At the ωB97M-V/SMD//B3LYP-D4 with 12 explicit outer waters level, [In(C₂H₃N₃)₂(H₂O)₄]³⁺ in aqueous solution (octahedral, singlet, ligand bound by 2 ring N, protonated at ring N ×2; ligand, in any protonation state: 1,2,4-triazole) shows a net intrinsic atomic orbital charge of the outer-sphere water molecules of 0.64 e.
According to HSE06, a vacancy of O next to interstitial H in α-quartz GeO2 (P3121) (in its lowest form at each charge) (remark: not checked against measurements) has a relaxation volume at charge -1, Fermi level at the top of the valence band of -13.0 Å³, a V_rel (q = -1, EF = CBM) of -22.0 Å³, a gradient of formation energy against tensile biaxial strain, (001) plane, charge -1, p-type limit (EF at VBM) of 21 meV/%, a rate of change of the formation energy with uniaxial-stress tensile strain along [100], q = -1, Fermi energy at the valence band edge, lowest value over orientations of -9 meV/% and a strain coefficient of the formation energy (tension positive) for uniaxial loading along [100] with free lateral relaxation, most positive over orientations, charge -1, Fermi level at EV of 17 meV/%.
According to r2SCAN with HSE06 band edges, Ge on Te's site in alpha-TeO2 (P41212) (remark: such peaks were too low in GaN) has an emission peak energy for radiative hole capture in charge state -2 of 1.34 eV.
According to DD-r2SCAN, interstitial C next to interstitial O in 4H-SiC (P63mc) (in its lowest form at each charge) (remark: not checked against measurements) has a (1+/0) CTL above the VBM of 2.15 eV, a pressure derivative of the (+1/0) level position above the valence-band maximum of -3 meV/GPa and a pressure coefficient of the energy separation from the (+1/0) level up to the CBM of 6 meV/GPa.
At the transition-state theory on HSE06-D3(BJ)//r2SCAN+rVV10 level, the reaction C2H3O2* + H2 → AcOH + H* at a full inhibitor layer of acetic acid (bound by AcOH + OH* → C2H3O2* + H2O; 4.5 per nm²) on hydroxylated m-ZrO₂(1̄11) slab carrying 4.5 bridging OH per nm² (1.33 nm² cell, gas at 10 Pa) (remark: r2SCAN+rVV10 missed its lab check on layers' densities and losses; an unconfirmed saddle; the loss may only thin the layer; with estimated vibrations) shows a log10 of the site-normalised net rate (s⁻¹) at 150 °C, parallel reactions not considered of -17.9, a log10 of the site-normalised net rate (s⁻¹) at 250 °C, parallel reactions not considered of -13.0, a log10 of the site-normalised net rate (s⁻¹) at 350 °C, parallel reactions not considered of -9.7 and a log10 of the site-normalised net rate (s⁻¹) at 450 °C, parallel reactions not considered of -7.3.
According to r²SCAN, an O atom (bonded to 3 In and 1 Ga at 1.92 to 2.33 Å) in amorphous ternary oxide containing indium and gallium in a mole ratio of 3 to 1 (defect-free, quenched sample 1) (remark: such values missed their lab check; a learned potential made the glass) has a ¹⁷O quadrupole coupling constant (C_Q) of 0.97 MHz and an EFG tensor asymmetry of 0.65.
At the LAK on r2SCAN geometries level, an In atom (bonded to 5 O; 3.80 Å from the defect) at an O vacancy holding one H (charge +1; as H on metal; the missing O was bonded to 1 In and 2 Ga; nearest metals Ga at 1.8 Å, In at 2.3 Å, Ga at 2.7 Å, In at 3.6 Å and In at 3.6 Å) in amorphous In-Ga-Zn oxide (In:Ga:Zn = 4:1:1) (remark: such values missed their lab check, which had only other elements; a learned potential made the glass) shows a quadrupole coupling constant C_Q of ¹¹⁵In of -152 MHz.
According to ωB97X-D3(BJ), the reaction SiH₃Cl(g) + SiH₄(g) → Si₂H₆(g) + HCl(g) has a r(Si–Cl) of the reacting bond in the first reactant of 2.05 Å, a Mayer bond order of the first reactant's reacting silicon–chlorine bond of 1.13, an atomic charge of Si in the first reactant from Hirshfeld population analysis of 0.34 e, a reacting H-Si bond distance in reactant 2 of 1.48 Å and a H-Si Mayer BO (reacting bond, reactant 2) of 0.96.
According to B2GP-PLYP-D3(BJ)//ωB97X-D3(BJ), the dissociative (e,2e) ionization of gas-phase As(SiH₃) to SiH₃⁺ and neutral As (remark: not checked against measurements) has a thermochemical threshold Eth(0 K) of 10.42 eV.
According to PBEsol, Ge on Co's site in B20 CoSi (P213) (remark: not checked against measurements) has a P_min, lowest principal value of the elastic dipole tensor Pij (P > 0 for expansion) of 11.5 eV, a median of the three elastic dipole tensor eigenvalues (positive when the crystal tends to expand) of 11.5 eV and a highest principal component of the elastic dipole tensor, P_max (positive for expansion of the host) of 15.1 eV.
According to PBEsol, a single W adatom on Ru(0001) with In in a quarter of its top layer (remark: the added element's arrangement is assumed) has a dTS(ad–Ru), shortest, lowest-barrier hop of 2.19 Å, an adatom height at the transition state of the easiest hop, relative to the clean surface's outermost atom of 1.07 Å, a Bader charge at the transition state for the most favourable hop of 0.37 e and a Hirshfeld spin moment (absolute value) of the diffusing adatom at the top of the lowest hopping barrier of 0.00 μ_B.
At the r²SCAN level, a Ga atom (bonded to 5 O; 3.88 Å from the defect) at an O vacancy (charge 0; the missing O was bonded to 1 In and 3 Zn; nearest metals In at 1.6 Å, Zn at 1.8 Å, Zn at 2.2 Å, Zn at 2.6 Å and In at 3.2 Å) in a-InGaZnO₄ (remark: not checked against measurements; a learned potential made the glass; with the core hole its sign may differ) shows a ΔEB(Ga 1s, initial state) with respect to the pristine-film Ga average of -0.30 eV and an initial-state Ga 1s core-level binding energy shift relative to the same atom in the defect-free structure of -0.08 eV.
At the HSE06 level, NiPdTe (Pnma, no. 62) (r2SCAN structure, axes b < c < a) shows a specific Sharvin conductance, (001) plane of 0.403 ×10¹⁵ S/m², a specific Sharvin conductance, (100) plane of 0.388 ×10¹⁵ S/m², a specific Sharvin conductance, (010) plane of 0.577 ×10¹⁵ S/m², a specific Sharvin conductance, (110) plane of 0.537 ×10¹⁵ S/m², a specific Sharvin conductance, (101) plane of 0.397 ×10¹⁵ S/m² and a specific Sharvin conductance, (011) plane of 0.519 ×10¹⁵ S/m².
According to r2SCAN+rVV10, one Ar atom in AlN (amorphous) (at one cell's bottleneck, in a ring of 5 Al and 5 N atoms, centred 1.68 Å from the nearest atom of the undisturbed glass, closest contact Ar to N 2.36 Å, at the transition state) (remark: a learned potential made the glass; bonds of the glass change; a lower path may be missing) has an Ar Bader charge of -0.22 e, a max. glass-atom displacement of 1.42 Å, an E_strain (glass) of 2.84 eV and a ΔE_strain remaining in the host after gas removal of 0.04 eV.
At the PBEsol ΔSCF on r2SCAN+rVV10 geometries level, diamond(111), with one H on each top C atom shows an EB(C 1s) (interior site ~2 Å deep, E_vac = 0, calibrated to one experimental line) of 288.37 eV.
According to RPBE on rescaled rev-vdW-DF2 geometries, H_Ni in NiSi(111) (Ni/Si-terminated, site depth 4.0 Å) (axes b < a < c, H sits at the side of the vacancy, whose formation is included) (remark: the same calculation in rev-vdW-DF2 missed its lab check on pure metals) has a substitution energy (H taken from gaseous ½ H2, Ni returned to ferromagnetic solid Ni) of 2.50 eV.
At the r²SCAN level, silicon-on-zirconium-site plus zirconium monovacancy pair in Zr₂Si (I4/mcm, no. 140) (remark: not checked against measurements; its lowest form is Si vacancy plus 2 × Si on Zr's site; a lower path may exist; uses lower magnetic states in which it wasn't relaxed) shows a migration volume along c of 8.0 Å³, a ν* (Vineyard), ∥ c of 3.2 THz and an unstable-mode frequency (magnitude) at the saddle point for diffusion along [001] of 3.1 THz.
At the PBEsol level, substitutional Ti on the Ga site (TiGa) in zinc-blende GaP (charge +1) (remark: from a small supercell, whose images affect the defect strongly) shows a diagonal element of the isotropic on-site force-constant matrix of Ti of 13.2 eV/Å².
At the ωB97M-V//ωB97X-D3(BJ) level, the reaction MoCl₄(g) + SiHCl₃(g) → Mo(SiCl₃)Cl₃(g) + HCl(g) (remark: not checked against measurements) shows a heat of reaction ΔH at 298 K of 67.1 kJ mol⁻¹, a Gibbs free energy of reaction at 100 °C and 1 bar of 74.3 kJ mol⁻¹, a Gibbs free energy of reaction at 200 °C and 1 bar of 77.2 kJ mol⁻¹, a Gibbs free energy of reaction at 300 °C and 1 bar of 80.0 kJ mol⁻¹ and a Gibbs free energy of reaction at 400 °C and 1 bar of 83.0 kJ mol⁻¹.
According to r²SCAN, missing O atom with H added, near the boundary of amorphous Al₂O₃ on amorphous InGa₃Zn₂O₈ (2.0 Å into the amorphous Al2O3 from interface 1) (remark: one site in one model; includes a wider rearrangement of the stack; an unsure charge correction; a lower structure may be missing; the passivant doesn't stay bonded at the defect; binding against interstitial H probably comes from the glass's unlike sites, not an attraction; not checked against measurements) has a binding energy (positive if bound) relative to interstitial H 4.1 Å into the amorphous Al₂O₃, Fermi level at mid-gap of amorphous InGa₃Zn₂O₈ of 1.10 eV.
According to r²SCAN, P substituting for Al at the Σ5 (310)[001] symmetric tilt grain boundary in RuAl with the CsCl structure (substituting for Al 2.6 Å from the boundary plane, one solute atom per 0.84 nm²) (remark: not checked against measurements) has an E_seg vs. substitutional solute in bulk RuAl (E_seg < 0: segregation favored) of 0.35 eV.
According to PBEsol, wurtzite GaN doped with 16.7% Sc on the cation sites ((0001) film at +2% biaxial strain, one quasi-random Ga40Sc8N48 cell, single domain) (remark: not checked against measurements) has an elastic tensor component C11 of 277 GPa, an elastic tensor component C12 of 111 GPa, an elastic tensor component C13 of 102 GPa, an elastic tensor component C33 of 253 GPa and an elastic tensor component C44 of 85 GPa.
According to PBEsol + Boltzmann transport with electron-phonon scattering, Pd3In (Pm-3m) (remark: the same calculation in r2SCAN missed its lab check on Hall coefficients for a constant mean free path; may not be converged) has a weak-field ordinary Hall coefficient at 295 K of 0.001 ×10⁻¹⁰ m³/C.
At the scalar-relativistic PBE0 level, a single gas-phase pair of neutral Tc and Cd atoms (lowest electronic state found, head-on collision, by centre-of-mass energy) (remark: not checked against measurements) shows a classical turning point at 1000 eV of 0.698 Å and a classical turning point at 3000 eV of 0.4981 Å.
According to r2SCAN-D4//ωB97X-D3(BJ), gaseous PMe2Ph (name: dimethyl(phenyl)phosphine) (remark: not checked against measurements) has a vertical ionisation energy (VIE) of 7.81 eV and an adiabatic IE of 7.16 eV.
At the r2SCAN+rVV10//rev-vdW-DF2 level, CH3CCCCH3 adsorbed on Al/Rh-terminated RhAl(110) (remark: the same calculation in rev-vdW-DF2 missed its lab check) shows a formation energy relative to CH₄(g) and H₂(g) of 5.97 eV.
According to LC-ωPBE-D3(BJ)/SMD//B3LYP-D4, the aqueous cleavage of the Si-Si bond of Si(OH)3-SiH3 (a cluster model of silicon) by water (helped by HF) (3 further explicit waters, etchant at 1 mol/L, an alternative to the lowest path found, associative path) (remark: this method missed its lab check; a structure keeps a stray imaginary mode) has a Gibbs free energy barrier at 25 °C (largest rise from the reactants or any preceding minimum) of 124.8 kJ mol⁻¹.
At the harmonic transition-state theory on optB88-vdW//rev-vdW-DF2 level, the surface reaction SiH₃Cl(a) → SiH₃(a) + Cl(a) on the Si termination of hexagonal MoSi₂(101̄1) (remark: the same calculation in rev-vdW-DF2 missed its lab check on barriers; the saddle is mainly another motion than the bond's breaking; further bonds break past the saddle) shows a log10 of the rate constant of the forward reaction in s⁻¹ at 200 °C of 9.3, a log10 of the rate constant of the forward reaction in s⁻¹ at 300 °C of 9.7, a log10 of the rate constant of the forward reaction in s⁻¹ at 400 °C of 10.0, a lg(k_rev/s⁻¹) at 300 °C, site-normalised, unit coverages of 3.4 and a base-10 logarithm of the reactive sticking coefficient at 300 °C of -1.9.
At the r2SCAN ΔSCF on r2SCAN+rVV10 geometries level, a surface O atom (bonded to H and 3 Zn; level with the adsorbate-free surface's top heavy atom) beside the adsorbed product of the step OH* + EtSH → SEt* + H2O on hydroxylated w-ZnO(0001) with a bridging OH coverage of 5.6 nm⁻² (coverage 0.92 per nm²) (remark: its lab check passed, but had no case like this; the slab has an unscreened polarization field; the product may have lower forms) shows a final-state contribution to the O 1s core-level shift relative to the substrate peak of 1.02 eV.
According to optB88-vdW//r2SCAN+rVV10, the reaction [C4H9S]* + HfCl4 → Cl* + [C4H9S]HfCl3* at a full inhibitor layer of butanethiol (bound by BuSH + OH* → C4H9S* + H2O; 3.1 per nm²), less one molecule per cell, on non-crystalline Ta₂O₅ with 4.7 surface OH groups per square nanometer (1.27 nm² cell) (remark: not checked against measurements; one patch of a glass that a learned potential made; the slab has a lower form) has an adsorbed-product state energy with respect to the isolated reactants of -1.80 eV and a reaction energy from the separated reactants to the separated products of 0.53 eV.
According to r2SCAN+rVV10, the reaction HCl(g) → Cl(surface) + 1/2 H2(g) on Cl adsorbed on clean InP(110), coverage 2.7 nm⁻² (1.47 nm² cell) (remark: this method missed its lab check on metals; a rebuilt layer, which a real surface needn't reach) has a ΔEr averaged over coverage from 0 to this value of -0.92 eV.
At the HSE06 level, an O vacancy with added 2 H near the interface of amorphous Al2O3 on β-Ga2O3(-201) (1.1 Å into the β-Ga2O3 from interface 1) (remark: one site in one model; the passivant doesn't stay bonded at the defect) shows a total spin magnetic moment (q = +3) of 1 μ_B and a highest Hirshfeld atomic spin density, on Ga, q = +3 of 0.44 μ_B.